Calculated properties

## VNb$_{4}$N$_{6}$ in P$\bar{6}$c2
DFT-PBEsol results
maximum local moment m$_{max}$: 0.71 Bohr magnetons
saturation magnetisation μ_0M_s: 0.09 T
absolute spin polarisation at the Fermi level: 71 %
energy of the lowest non-ferromagnetic order relative to the ferromagnetic state: 10 meV per magnetic atom

## NiV$_{3}$Sb$_{5}$ in Cmc2$_{1}$
r2SCAN+rVV10 results
maximum local moment m$_{max}$: 1.92 Bohr magnetons
saturation magnetisation μ_0M_s: 0.00 T
absolute spin polarisation at the Fermi level: 0.00 %

## WCrCoCaSe$_{6}$ in P$\bar{1}$
DFT-r2SCAN results
remark: the magnetic order is undecided
maximum local moment m$_{max}$: 2.83 Bohr magnetons
saturation magnetisation μ_0M_s: 0.05 T
absolute spin polarisation at the Fermi level: 26 %
energy of the lowest non-ferromagnetic order relative to the ferromagnetic state: -9 meV per magnetic atom

## Ga$_{2}$Sc$_{3}$ in Immm
DFT-r2SCAN results
maximum local moment m$_{max}$: 0.22 Bohr magnetons
saturation magnetisation μ_0M_s: 0.12 T
absolute spin polarisation at the Fermi level: 43 %
energy of the lowest non-ferromagnetic order relative to the ferromagnetic state: 10 meV per magnetic atom

## Cr(NH$_{3}$)$_{4}$O(OH)·2H$_{2}$O in Cm
r2SCAN+rVV10 results
maximum local moment m$_{max}$: 2.23 Bohr magnetons
saturation magnetisation μ_0M_s: 0.00 T
energy of the lowest non-ferromagnetic order relative to the ferromagnetic state: -145 meV per magnetic atom

## Y2Cr2S5 in P2/c
r2SCAN+rVV10 results
maximum local moment m$_{max}$: 3.36 Bohr magnetons
saturation magnetisation μ_0M_s: 0.00 T
energy of the lowest non-ferromagnetic order relative to the ferromagnetic state: -35 meV per magnetic atom

## PdCoGe in Cmcm
DFT-r2SCAN results
maximum local moment m$_{max}$: 1.65 Bohr magnetons
energy of the lowest non-ferromagnetic order relative to the ferromagnetic state: -56 meV per magnetic atom

## Zn$_{2}$Gd$_{2}$O$_{5}$ in Pca2$_{1}$
DFT-r2SCAN results
maximum local moment m$_{max}$: 6.83 Bohr magnetons
saturation magnetisation μ_0M_s: 0.00 T
energy of the lowest non-ferromagnetic order relative to the ferromagnetic state: -4 meV per magnetic atom

## RuLu$_{2}$O$_{5}$ in C2/c
DFT-r2SCAN results
maximum local moment m$_{max}$: 1.15 Bohr magnetons
saturation magnetisation μ_0M_s: 0.00 T
energy of the lowest non-ferromagnetic order relative to the ferromagnetic state: -10 meV per magnetic atom

## Cu3VS3 in P1
r2SCAN+rVV10 results
remark: the magnetic order is undecided
maximum local moment m$_{max}$: 2.30 Bohr magnetons
saturation magnetisation μ_0M_s: 0.00 T
absolute spin polarisation at the Fermi level: 0.00 %
energy of the lowest non-ferromagnetic order relative to the ferromagnetic state: -3 meV per magnetic atom

## Nb$_{2}$FeMnLaCa$_{2}$BaO$_{12}$ in Cc
r2SCANh results
maximum local moment m$_{max}$: 4.08 Bohr magnetons
saturation magnetisation μ_0M_s: 0.00 T
energy of the lowest non-ferromagnetic order relative to the ferromagnetic state: -117 meV per magnetic atom

## NbZnF$_{6}$ in P6$_{3}$/mmc
DFT-r2SCAN results
maximum local moment m$_{max}$: 0.49 Bohr magnetons
saturation magnetisation μ_0M_s: 0.00 T
energy of the lowest non-ferromagnetic order relative to the ferromagnetic state: -3 meV per magnetic atom

## BeMn$_{5}$B$_{2}$ in I4/mcm
DFT-r2SCAN results
maximum local moment m$_{max}$: 2.44 Bohr magnetons
saturation magnetisation μ_0M_s: 1.38 T
absolute spin polarisation at the Fermi level: 14 %
energy of the lowest non-ferromagnetic order relative to the ferromagnetic state: 21 meV per magnetic atom

## NiVSb in I4/mmm
DFT-r2SCAN results
maximum local moment m$_{max}$: 1.42 Bohr magnetons
saturation magnetisation μ_0M_s: 0.00 T
absolute spin polarisation at the Fermi level: 0.00 %
energy of the lowest non-ferromagnetic order relative to the ferromagnetic state: -99 meV per magnetic atom

## GaIr$_{3}$Mn$_{4}$ in Pmmm
DFT-r2SCAN results
maximum local moment m$_{max}$: 3.70 Bohr magnetons
saturation magnetisation μ_0M_s: 0.05 T
absolute spin polarisation at the Fermi level: 45 %
energy of the lowest non-ferromagnetic order relative to the ferromagnetic state: -173 meV per magnetic atom

## CaTcB$_{2}$O$_{6}$ in R$\bar{3}$
DFT-r2SCAN results
maximum local moment m$_{max}$: 1.78 Bohr magnetons
saturation magnetisation μ_0M_s: 0.00 T
energy of the lowest non-ferromagnetic order relative to the ferromagnetic state: -1 meV per magnetic atom

## monoclinic YFeInGaN4 in P2_1, monoclinic
DFT-r2SCAN results
maximum local moment m$_{max}$: 3.37 Bohr magnetons
saturation magnetisation μ_0M_s: 0.00 T
energy of the lowest non-ferromagnetic order relative to the ferromagnetic state: -307 meV per magnetic atom

## Ti$_{2}$Mn$_{2}$CoCdO$_{8}$ in Imm2
r2SCAN+U results
maximum local moment m$_{max}$: 4.14 Bohr magnetons
saturation magnetisation μ_0M_s: 0.00 T
energy of the lowest non-ferromagnetic order relative to the ferromagnetic state: -35 meV per magnetic atom

## AlPdMn in P6$_{3}$/mmc
DFT-r2SCAN results
maximum local moment m$_{max}$: 3.95 Bohr magnetons
saturation magnetisation μ_0M_s: 1.05 T
absolute spin polarisation at the Fermi level: 1 %
energy of the lowest non-ferromagnetic order relative to the ferromagnetic state: 42 meV per magnetic atom

## Ti5MnSb2 in I4/mcm
DFT-r2SCAN results
maximum local moment m$_{max}$: 2.62 Bohr magnetons
saturation magnetisation μ_0M_s: 0.11 T
absolute spin polarisation at the Fermi level: 23 %
energy of the lowest non-ferromagnetic order relative to the ferromagnetic state: 9 meV per magnetic atom

## W$_{2}$NiO$_{6}$ in Fm$\bar{3}$m
r2SCAN+U results
remark: the magnetic order is undecided
maximum local moment m$_{max}$: 1.00 Bohr magnetons
saturation magnetisation μ_0M_s: 0.00 T
absolute spin polarisation at the Fermi level: 0.00 %
energy of the lowest non-ferromagnetic order relative to the ferromagnetic state: -1 meV per magnetic atom

## CrAl$_{2}$La$_{2}$SrO$_{9}$ in I4/mmm
DFT-HSE06 results
maximum local moment m$_{max}$: 1.63 Bohr magnetons
saturation magnetisation μ_0M_s: 0.00 T
energy of the lowest non-ferromagnetic order relative to the ferromagnetic state: -35 meV per magnetic atom

## In$_{2}$RhCo$_{3}$Ti$_{2}$ in P4$_{2}$/mcm
DFT-r2SCAN results
maximum local moment m$_{max}$: 1.51 Bohr magnetons
saturation magnetisation μ_0M_s: 0.08 T
absolute spin polarisation at the Fermi level: 21 %
energy of the lowest non-ferromagnetic order relative to the ferromagnetic state: -45 meV per magnetic atom

## AlFe$_{7}$ in Pm$\bar{3}$
DFT-r2SCAN results
maximum local moment m$_{max}$: 2.90 Bohr magnetons
saturation magnetisation μ_0M_s: 2.17 T
absolute spin polarisation at the Fermi level: 58 %
energy of the lowest non-ferromagnetic order relative to the ferromagnetic state: 146 meV per magnetic atom